MACE-MPA-0 (machine-learned potential) gives the (100) surface of WTiSi2 [Pmn21] (7.9 Å film) a surface formation energy of 1.72 J m-2.
PBEsol gives MoNb4Ta2C7 [R-3m] a D(E) averaged from about 0.4 eV below to about 0.4 eV above E_F of 0.385 states/eV per atom.
HSE06 gives the (110) ZrHf4C2N3 surface [I4mm] (slab thickness = 4.6 Å) (remark: doubtful) a work function φ of 2.92 eV.
HSE06 predicts that BiCd2NaKSb [Cm] has a theoretical E_gap of 0.00 eV.
HSE06 predicts that the (010) Ni3Te2Se4 surface [C2/m] (slab thickness = 3.7 Å) has a D(E) averaged from about 0.2 eV below to about 0.2 eV above E_F of 0.485 states/eV per atom.
vdW-DF-C09 predicts that the (10-10) Ir3HfCa2 surface [P63/mmc] (slab thickness = 9.8 Å) (remark: doubtful: it includes the strain energy of another functional's geometry) has a surface formation energy of 1.87 J m-2.
SCAN predicts that Ru3Ge7 [Im-3m] has a D(E) averaged from about 0.4 eV below to about 0.4 eV above E_F of 0.434 states/eV per atom.
BEEF-vdW predicts that Bi8Ni3Ca4 [P-4m2] has a D(E) averaged from about 0.4 eV below to about 0.4 eV above E_F of 0.675 states/eV per atom.
PET-OMat-S (machine-learned potential) gives Bi3Y6TeSe2 [C2/m] a volume per atom of 28.7 Å³ per atom.
PBEsol gives the (11-20) surface of CaYTeSe [R3m] (4.2 Å film) a D(E) averaged from about 0.2 eV below to about 0.2 eV above E_F of 0.869 states/eV per atom.
PBEsol gives Au8TaZr [Cmmm] (remark: doubtful: it relaxed to a cell whose proportions differ from the given one's by over 8%) a volume per atom of 17.4 Å³ per atom.
HSE06 predicts that the Zn_Cu⁰ defect in Zn-kapellasite (H6Cu3ZnO6Cl2) (36-atom supercell) has a theoretical gap between the highest occupied and lowest unoccupied levels of 3.628 eV, a net spin magnetization integrated over the cell of 5 Bohr magnetons and a maximum spin magnetic moment on a single atom of 0.772 Bohr magnetons.
PBEsol gives the (100) GaRhLa surface [P4/nmm] (slab thickness = 10.7 Å) a surface formation energy of 1.14 J m-2.
PBEsol gives the (11-20) NiFe4Mn2 surface [R-3m] (slab thickness = 6.0 Å) (remark: doubtful) a surface formation energy of 3.08 J m-2.
r2SCAN+D3(BJ)-ATM predicts that ZnHgMgSe3 [P3m1] has a theoretical width of the largest electronic gap close to E_F of 0.761 eV and a theoretical gap between the highest occupied and lowest unoccupied levels of 0.761 eV.
vdW-DF3-opt1 gives a sheet of As3Se4 [R-3m] (1 layer) an E_f of 0.00 eV/atom.
r2SCAN predicts that the V_Al⁰ defect (site 4 of 4) in AlScN2 [Pm] (32-atom supercell) has a mean outward relaxation of the nearest neighbours around the defect of 0.416 Å and a max. displacement of host atoms of 0.781 Å.
MACE-MPA-0 (machine-learned potential) gives the Bi_Nb defect in β-Nb2C (1/18 substitution) an energy of substitution of 3.52 eV.
r2SCAN predicts that a two-dimensional crystal of WTaS3Se has a length of lattice vector a of 3.303 Å, a lattice constant b of 5.728 Å and a z_max − z_min of the atomic positions of 3.247 Å.
r2SCAN predicts that the Au_Ni defect (site 2 of 3) in Ni5Ba6O15 [R32] (1/5 substitution) (remark: doubtful) has an energy of substitution of 3.35 eV.
HSE12 predicts that the (010) AlCoLa surface [P21/c] (slab thickness = 8.8 Å) has a work function φ of 3.18 eV.
r2SCAN+D3(BJ) gives Nb3Te2 [I4/mmm] a length of lattice vector a of 3.490 Å and a lattice constant c of 18.22 Å.
r2SCAN gives the (001) Au6Pd2Cr surface [C2/m] (slab thickness = 12.1 Å) (remark: not the ground state) a work function φ of 5.10 eV.
HSE06 gives the V_Pt⁰ defect (site 4 of 5) in Al3Pt12Nb [P4/mmm] (32-atom supercell) a D(E) averaged from about 0.4 eV below to about 0.4 eV above E_F of 0.355 states/eV per atom.